Simulation summary

Q: What does HSE06 give for Si substituting for Ga (SiGa) in Zr$_2$InGa$_2$ [P4/mbm] (12.5% Si doping)?
A: The density of states within about 0.4 eV of the Fermi energy is 0.431 states/eV per atom.

Task: estimate the HSE06 result for LuGaC [P21/m].
Answer: density of states within about 0.4 eV of the Fermi energy 0.094 states/eV per atom

Task: estimate the HSE06 result for Pt$_3$Ag$_5$ [Cmmm].
Answer: density of states within about 0.4 eV of the Fermi energy 0.331 states/eV per atom, Hill-averaged shear modulus G$_H$ 38.03 GPa, Young's modulus (Voigt–Reuss–Hill average) 104.5 GPa, Poisson's ratio ν$_H$ in the Hill approximation 0.374, polycrystalline longitudinal sound velocity 3.661 km/s and v$_t$ (polycrystal) 1.641 km/s

Q: What does r2SCAN+D3(BJ) give for Si substituting for Ge (SiGe) (next to 3 Pd) in La$_2$PdCuGe$_2$ [P-6m2] (25% Si doping)?
A: The density of states within about 0.4 eV of the Fermi energy is 0.559 states/eV per atom.

Q: What does GFN1-xTB (tight binding) give for In substituting for Ge (InGe) (site 1 of 6) in SnGe$_{15}$ [P-42m] (3.33% In doping)?
A: The density of states within about 0.4 eV of the Fermi energy is 0.127 states/eV per atom.

Task: estimate the PBEsol result for Cd substituting for Ga in Ca2AuGa [Fm-3m] (1 in 8).
Answer: density of states within about 0.4 eV of the Fermi energy 0.572 states/eV per atom

Task: estimate the r2SCAN result for Zr2CrIr2CuAl2 [P-4m2].
Answer: density of states within about 0.4 eV of the Fermi energy 0.301 states/eV per atom, DOS spin polarization near E$_F$ 50.37 % and largest atomic spin magnetic moment 3.321 μB

Q: What does HSEsol give for Ru2Co3Cu5 [P-6m2]?
A: The density of states within about 0.4 eV of the Fermi energy is 0.381 states/eV per atom, the DOS spin polarization near E$_F$ is -20.00 % and the largest atomic spin magnetic moment is 2.302 μB.

Task: estimate the HSE06 result for Co substituting for Ni (CoNi) in RhNi$_2$Zn$_3$ [P4/mmm] (1 out of 8).
Answer: density of states within about 0.4 eV of the Fermi energy 0.241 states/eV per atom

Task: estimate the PBEsol result for a neutral Pt vacancy (VPt) (site 3 of 3) in La$_2$Pt$_4$AlSi$_3$ [C222] (30-site supercell).
Answer: density of states within about 0.4 eV of the Fermi energy 0.575 states/eV per atom

Task: estimate the HSE06 result for a neutral native Sn interstitial (Sn$_\text{i}$) in Sr$_5$Pd$_2$Sn [Fmmm] (32-site supercell) (remark: doubtful: a label or description may not fit the structure that was computed).
Answer: density of states within about 0.4 eV of the Fermi energy 0.441 states/eV per atom

Task: estimate the r2SCAN result for Pd$_2$BiTe$_3$ [P-3m1].
Answer: density of states within about 0.4 eV of the Fermi energy 0.468 states/eV per atom